crystal  symmetry  system  theory  remark  harmonic wavenumber [cm-1]
(OH + H)/Si(100)-(2×1) with one pair on every dimer and all pairs oriented alike along the row  -  band of the rock of CH3 bonded to C (mixed with the skeletal bend at N bonded to two C and Hf; skeletal bend at Hf bonded to three N and O; the 3rd highest in wavenumber of 3 such; one mode per cell) at the reacting site after the step O-H* + Hf(NEtMe)4 → O-Hf(NEtMe)3* + HNEtMe, simulation cell of 1.2 nm²  DFT (PBEsol)  the product may have lower forms  430
α-quartz SiO2  P3221  As on Si's site next to interstitial H, charge 0, C1 symmetry, local vibrational mode: the 2nd highest of 4, in a phonon gap  PBEsol at r²SCAN's lattice  its lab check passed, but had no case like this  1015